Simulation summary

A Zn atom (bonded to 5 O; to 4 O without the defect; 2.49 Å from the defect) at interstitial H (charge -1; as a hydroxyl; nearest metals Zn at 2.5 Å, Zn at 2.5 Å, In at 2.7 Å, Ga at 2.7 Å and Zn at 3.2 Å) in amorphous In-Ga-Zn oxide (In:Ga:Zn = 2:1:3) was studied in LAK on r2SCAN geometries (remark: such values missed their lab check; a learned potential made the glass; it may ionize in a larger cell; metals trap two of the electrons, and in HSE06 such forms are almost never as stable as charge +1; the sign means little, as η is near 1), where its C_Q (e²qQ/h) of ⁶⁷Zn equals 15.4 MHz.
an N vacancy near the interface of HfO2 on GaN(0001) (0.9 Å into the GaN from interface 2, the N face, (000-1), of GaN against HfO2, at a site bonded to 3 Ga + 1 Hf) was studied in HSE06 (remark: one site in one model; this method missed its lab check), where its isotropic Ga-69 hyperfine coupling constant of the atom with the largest spin density, charge state 0 equals 1056.4 MHz.
Pb_Mg in ordered Mg0.75Cd0.25Te (space group P-43m) (an ordered alloy) was studied in r2SCAN+rVV10 with HSE06 band edges (remark: a further charge may be stable), where its q_min (lowest stable charge state) equals 0.00 e.
Within PBE0-D3(BJ)/SMD//B3LYP-D4 with no outer waters and a literature proton hydration energy, the aqueous-phase deprotonation step [Sn(C6H6O7)(H2O)] → [Sn(C6H5O7)(H2O)]⁻ + H⁺ (ligand, in any protonation state: citrate) (remark: the same calculation in ωB97M-V/SMD missed its lab check; the method's mean absolute error on like measurements is 4.1 log units) is found to have a pK_a at 25 °C of 1.4.
Within PBEsol, perovskite SrZrO3 with 1 substitutional In_Zr and 1 interstitial H in 8 formula units (lowest arrangement found, stress-free, space group P1, pseudocubic axes a ≤ b ≤ c) (remark: the same calculation in r2SCAN+rVV10 missed its lab check; the cell is polar, so this may be a frozen ferroelectric's response) is found to have an a-axis soft-mode frequency of 208 cm^-1, a soft-mode frequency ω_s in the b direction of 208 cm^-1, a wavenumber of the soft transverse optical phonon polarised along c of 112 cm^-1, a soft-mode fraction of the ionic dielectric tensor component ε_ion,aa of 0.12, a proportion of the ionic dielectric response along b arising from the soft phonon of 0.18 and a relative contribution of the soft mode to the lattice dielectric constant along c of 0.19.
Within LAK on r2SCAN geometries, an H atom (neighbours Zn at 1.59 Å (which has 3 O), Zn at 1.68 Å (3 O); nearest O at 2.43 and 2.61 Å) at interstitial H (charge -1; as H on metal; nearest metals Zn at 1.6 Å, Zn at 1.7 Å, Ga at 2.5 Å, Zn at 2.9 Å and Zn at 2.9 Å) in amorphous Ga-Zn-O with Ga:Zn = 1:2 (remark: such values missed their lab check, which had only other elements; a learned potential made the glass; usually not the lowest form at this charge; includes a lasting rearrangement of the glass) is found to have a quadrupolar coupling C_Q(²H) of 0.081 MHz and a quadrupolar asymmetry parameter η_Q of 0.33.
Within r2SCAN+rVV10//rev-vdW-DF2, the elementary step SiF3N(CH3)2* → N(CH3)2* + SiF3* on Ti5Si3(0001) with mixed Si/Ti termination (remark: the same calculation in rev-vdW-DF2 missed its lab check; run without spin, with rev-vdW-DF2's change with spin added; the program warned about an electronic state) is found to have an energy barrier for the surface reaction from the adsorbed initial state of 0.68 eV and an apparent activation energy relative to the gas-phase reactant of -1.60 eV.
a Ga vacancy near the interface between Al2SiO5 and GaN(0001) (1.5 Å into the GaN from interface 2, the N face, (000-1), of GaN against Al2SiO5, at a site bonded to 4 N) was studied in HISS (remark: one site in one model; the same calculation in HSE06 missed its lab check), where its spacing of the (q/q−1) and (q+1/q) charge transition levels, U_eff = ε(q/q−1) − ε(q+1/q), at q = -1 equals 0.65 eV.
Within rev-vdW-DF2//r2SCAN+rVV10, the reaction O-Sn(NMe2)3* + O3 → O-Sn(NMe2)2(NMeCH2-OOOH)* (oxidant's insertion; following O-H* + Sn(NMe2)4 → O-Sn(NMe2)3* + HNMe2; the grafted Sn is bonded to one O and one OH of the surface) on hydroxylated rutile SnO2(110), with 4.7 terminal OH and 4.7 bridging OH per nm² (1.29 nm² cell) (remark: not checked against measurements; one determinant describes ozone poorly; sensitive to the slab's thickness; the starting surface has a lower form) is found to have an energy barrier measured from an intermediate of 0.31 eV, a relative energy of the transition state (zero = separated reactants) of -0.69 eV and an activation energy of the reverse step, largest rise from a minimum to a saddle of 1.82 eV.
Within PBEsol on HSE06 geometries, the Ge_Al-Ge_Al complex in α-Al2O3 (space group R-3c) (charge -1, spin 1/2, about C1 symmetry, nucleus: Ge with 6 O at 2.05 to 2.31 Å, part of the defect, 3.43 Å from the atom with the most spin) (remark: this charge is never the stable one; the isotropic part lacks core polarization) is found to have a ⁷³Ge isotropic HF parameter a of -12.4 MHz and an anisotropic ⁷³Ge hyperfine coupling constant b (A∥ = a + 2b) of -0.08 MHz.
gaseous Co(EtCp)2 was studied in PBE0-D3(BJ)//ωB97X-D3(BJ), where its energy of the quartet relative to the doublet equals 17.1 kJ/mol.
GaP (F-43m) at 6.25% Ge occupancy of the P site (1.5×10²¹ Ge atoms per cm³) (periodic array of neutral dopants, at the undoped r2SCAN lattice, no spin-orbit coupling) was studied in LAK on r2SCAN geometries (remark: the same calculation in HSE06 missed its lab check), where its optical m* (undoped host, RBA, same hole density p) equals 0.510 m₀ and its unscreened plasma energy of the undoped host in the rigid-band approximation at the same hole concentration equals 2.04 eV.
Within r2SCAN on HSE06 geometries, the S_Ge-In_Ge complex in diamond-cubic Ge (space group Fd-3m) (at the measured lattice, charge 0, spin 1/2, about C3v symmetry, nucleus: Ge with 4 Ge at 2.45 Å, 6.1 Å from the atom with the most spin, mean of 6 alike) (remark: the cell is far too small for this state; sensitive to the k-mesh) is found to have an atomic spin population (Voronoi partitioning) of 0.013 electrons.
Within HSE06 on r2SCAN geometries, an O atom (bonded to 1 In and 2 Zn; 2.73 Å from the defect) at interstitial H (charge -1; as a hydroxyl; nearest metals Zn at 2.5 Å, Zn at 2.6 Å, Ga at 2.7 Å, In at 2.7 Å and In at 2.8 Å) in a-InGaZnO (In:Ga:Zn = 5:1:6) (remark: such values missed their lab check; a learned potential made the glass; it may ionize in a larger cell; metals trap two of the electrons, and in HSE06 such forms are almost never as stable as charge +1; includes a lasting rearrangement of the glass) is found to have a ¹⁷O quadrupole coupling constant (C_Q) of 4.64 MHz.
Within PBEsol, bcc Ta Σ3 (112)[1-10] symmetric tilt grain boundary containing F solute (one solute atom per 0.80 nm²) (remark: the same calculation in r2SCAN missed its lab check) is found to have a minimum segregation energy over all sites, relative to an interstitial site in bulk Ta (negative if bound) of -0.30 eV.
Within PBEsol on r2SCAN+rVV10 geometries, In-substituted rutile TiO2 with interstitial hydrogen (16-f.u. supercell, 1 In_Ti, 1 H_i) (lowest arrangement found, stress-free, space group P1, the ideal rutile cell's axes a ≤ b) (remark: this method missed its lab check; the rutile cell can't hold a distortion that may lower it) is found to have an optical relative permittivity parallel to a of 6.86, an ε_∞ (E ∥ b) of 6.90 and a high-frequency relative permittivity parallel to the c axis of 8.15.
Mn on In's site in zinc-blende InAs (space group F-43m) (charge -1, 5 unpaired electrons, no free-carrier scattering, 1e20 defects/cm³) was studied in PBEsol (partly with r2SCAN force constants) + T-matrix and Boltzmann transport (remark: the same calculation in r2SCAN missed its lab check on dopants that give free carriers; the defect's scattering is probably a little low; leaves out scattering by the defect's spin or reorientation; the change in the bonds probably reaches beyond the atoms calculated; the host's gap nearly or wholly closes in this functional), where its lattice thermal conductivity κ_L at room temperature including only the force-constant perturbation of the defect equals 16.2 W m-1 K-1.
Within HSE06 on r2SCAN geometries, an O atom (bonded to 2 In and 2 Zn; 2.58 Å from the defect) at interstitial H (charge -1; as H on metal; nearest metals In at 1.8 Å, In at 2.0 Å, Zn at 2.5 Å, Zn at 2.7 Å and In at 2.9 Å) in amorphous In-Ga-Zn oxide (In:Ga:Zn = 5:1:3) (remark: such values missed their lab check; a learned potential made the glass; usually not the lowest form at this charge) is found to have a ¹⁷O quadrupole coupling constant (C_Q) of -2.17 MHz.
a single Pb adatom on the Rh(111) surface was studied in transition-state theory on r2SCAN+rVV10 with PBEsol's prefactor (remark: this method missed its lab check on barriers; the slab's magnetism may be an artefact; only a scale, as the barrier is under 3 kT), where its jump rate per path along the easiest diffusion direction at 100 °C equals 5.3e+10 s⁻¹, its jump rate per path along the easiest diffusion direction at 250 °C equals 1.2e+11 s⁻¹ and its jump rate per path along the easiest diffusion direction at 400 °C equals 1.9e+11 s⁻¹.
Within B3LYP-D4/C-PCM, Si-H cleavage in SiH(NH2)2-H + OH⁻ (aq) (model cluster of hydrogen-rich nitride or polysilazane) (3 further explicit waters, etchant at 1 mol/L, associative path) (remark: this method missed its lab check) is found to have a rise in G at 25 °C evaluated between the same two points as the ωB97M-V barrier of 63.1 kJ/mol.
H2 on Ru(0001) precovered with C5HF6O2 (hfac) at 1.9 per nm² (1.59 nm² cell, hfac: hexafluoroacetylacetonate) was studied in rev-vdW-DF2 (remark: this method missed its lab check on clean surfaces), where its adsorption energy E_ads (negative = bound) equals -0.58 eV.
Within HSE06 ΔSCF on r2SCAN geometries, the Hf_La-Al_La complex in hexagonal La2O3 (charge +1, atom: Hf with 6 O at 2.10 to 2.19 Å, part of the defect) (remark: such values missed their lab check, which had only other elements; the frozen core may make Hf's shifts 10 to 20% too large) is found to have a Hf 4f BE shift referenced to the hafnium-on-lanthanum defect with charge +1 of 0.03 eV.
the reaction ZrBr4(g) + 3 Al(CH3)3(g) → ZrAl3(s) + 5/2 C2H6(g) + 4 CH3Br(g) was studied in rev-vdW-DF2 (remark: this method missed its lab check, putting depositions too far uphill), where its ΔE_elec of reaction equals 2.35 eV, its ΔG_rxn (200 °C, each gas at 1 bar) equals 2.11 eV, its ΔG_rxn (300 °C, each gas at 1 bar) equals 2.01 eV and its ΔG_rxn (400 °C, each gas at 1 bar) equals 1.93 eV.
Within LC-ωPBE-D3(BJ)/SMD//B3LYP-D4, the aqueous cleavage of the Si-C bond of Si(OH)2F-CH3 (a cluster model of a low-k organosilicate) by two HF (3 further explicit waters, etchant at 1 mol/L, its parts already together, a second alternative to the lowest path found, associative path) (remark: this method missed its lab check) is found to have a largest free energy barrier at 25 °C measured from the reactants or any preceding minimum of 158.1 kJ/mol.
the gas-phase insertion SiH3N(CH3)2 + GeH2 → CH3N(CH3)SiH2GeH3 was studied in CCSD(T)//ωB97X-D3(BJ), where its ΔH of reaction at 298 K equals -176.9 kJ/mol.
An In atom (bonded to 6 O; 3.75 Å from the defect) at an O vacancy with one H 2.7 Å away (charge -1; as H on metal; the missing O was bonded to 2 In and 1 Zn; the metals nearest to the vacant site are Zn at 1.7 Å, In at 1.7 Å, In at 2.3 Å, Zn at 3.2 Å and In at 3.3 Å) in amorphous InGaZnO4 of low density (5.53 g/cm³) was studied in LAK on r2SCAN geometries (remark: such values missed their lab check, which had only other elements; a learned potential made the glass; metals trap two of the electrons, and in HSE06 such forms are almost never as stable as charge +1), where its ¹¹⁵In NMR quadrupolar coupling parameter C_Q equals 221 MHz.
Al(CH3)3 adsorbed on Al-terminated RuAl(100) with 2.5 EtCp groups per nm² adsorbed beforehand (1.61 nm² cell) was studied in RPBE//rev-vdW-DF2 (remark: the same calculation in rev-vdW-DF2 missed its lab check on clean surfaces; the clean surface's cell may differ in width; it binds differently on the clean surface), where its coverage-induced change in adsorption energy from the clean surface (positive if weaker) equals 0.86 eV.
Within PBEsol with a finer k-mesh on r2SCAN+rVV10 geometries, a shorted metal-insulator-metal capacitor with RuAl(110) electrodes and a wurtzite ZnO(0001) dielectric (8 cation planes thick, CsCl-type RuAl strained to fit the film, abrupt single-domain model) (remark: the same calculation in r2SCAN+rVV10 missed its lab check; the electrode is strained by up to 6.2%; an electrode reconstructed; carriers spilled into the film in r2SCAN+rVV10, so barriers and fields reflect a pinned band edge, not the interface; includes any change in the interface's bonding) is found to have an electron barrier change ΔΦ_n upon polarization switching (away from the electrode minus toward it) of -1.00 eV.
Within r2SCAN on r2SCAN+rVV10 geometries, one CO2 molecule in amorphous GeS2 network (at one cell's lowest site, centred 2.73 Å from the nearest atom of the undisturbed glass, closest contact O to S 2.97 Å) (remark: not checked against measurements; a learned potential made the glass) is found to have a binding energy of the dissolved species in the host (free gas as zero, negative if bound) of 0.02 eV.
The La_Hf-F_O complex in monoclinic HfO2 (space group P21/c) (charge -1, spin 1/2, on the O site with 3 Hf at a mean 2.08 Å, about C1 symmetry, nucleus: Hf with 7 O at 2.05 to 2.23 Å, 3.36 Å from the atom with the most spin) was studied in HSE06 (remark: this charge is never the stable one), where its atomic spin population (Voronoi partitioning) equals 0.029 electrons, its atomic s spin population ρ_s (PAW sphere) equals 0.001 electrons and its atomic d spin population ρ_d (PAW sphere) equals 0.029 electrons.
Fe on Ga's site next to Li on Ga's site in wurtzite GaN (space group P63mc) (charge 0, spin 5/2, about C1 symmetry, nucleus: N with 1 Fe at 1.85 Å, 2 Ga at 1.95 to 1.96 Å and 1 Li at 2.15 Å, 1.85 Å from the atom with the most spin) was studied in r2SCAN on HSE06 geometries (remark: the ground state is unsure; may be spin-contaminated; in a test radical the isotropic part was over 25% off the all-electron value), where its isotropic hyperfine parameter A_iso of ¹⁴N equals 3.06 MHz and its axial part b of the ¹⁴N hyperfine interaction (A∥ = a_iso + 2b) equals -3.16 MHz.
A Zn atom (bonded to 4 O; 3.00 Å from the defect) at an O vacancy (charge 0; the missing O was bonded to 2 Ga and 1 Zn; nearest metals Ga at 1.5 Å, Ga at 1.5 Å, Zn at 2.1 Å, Zn at 3.0 Å and Zn at 3.4 Å) in amorphous Ga-Zn-O with Ga:Zn = 1:5 was studied in LAK on r2SCAN geometries (remark: such values missed their lab check; a learned potential made the glass), where its C_Q (e²qQ/h) of ⁶⁷Zn equals 47.5 MHz.